Formula & Symmetry & Case & Method & Result \\
\hline
rhombohedral Cu₂GeCl₆ & R3̄ & - & rVV10 & bulk modulus 22 GPa \\
trigonal Sr₂TeI₂ & P3̄m1 & (0001) biaxial strain, ε = -1% & vdW-DF-cx & lowest optical phonon at the zone centre (negative if imaginary) 45.77 cm⁻¹ \\
orthorhombic GeS₂ & Fdd2 & +1.5% [001]/[010] shear strain & r2SCAN meta-GGA & static permittivity 6.2 \\
trigonal ZnCd₃STe₃ & P3m1 & - & Stillinger-Weber (force field) & elastic constant C44 20.59 GPa; Poisson's ratio (Hill average) 0.296; longitudinal speed of sound in a polycrystal 3.752 km/s; transverse speed of sound in a polycrystal 2.020 km/s; elastic Debye temperature 215.8 K \\